Simulation summary

According to PBEsol on HSE06 geometries, a pair made of a native O interstitial and a native O interstitial in α-Al₂O₃ (charge +1, spin 1/2, about C1 symmetry, nucleus: Al with 6 O at 1.77 to 2.16 Å, 2.85 Å from the atom with the most spin) (remark: the isotropic part lacks core polarization) has an isotropic ²⁷Al hyperfine coupling a of -4.21 MHz and an axial ²⁷Al hyperfine coupling b (A∥ = a + 2b) of 0.84 MHz.
At the hybrid DFT (HSE06) level, As replacing N in wurtzite AlN (charge +3, spin 1/2, about C1 symmetry, nucleus: Al with 3 N at 1.82 to 1.85 Å and 1 As at 2.51 Å, 2.51 Å from the atom with the most spin) (remark: the isotropic part lacks core polarization) shows an isotropic ²⁷Al hyperfine coupling a of -3.50 MHz and an axial ²⁷Al hyperfine coupling b (A∥ = a + 2b) of 6.41 MHz.